compound  space group  system  functional  remark  result
Ru3BaC  Pm-3m  (110) surface plane  r2SCAN  perhaps lowered by a distortion  surface energy 0.31 J/m^2
Ni2ZrY  P21/m  -  r2SCAN  -  formation energy per atom -0.41 eV per atom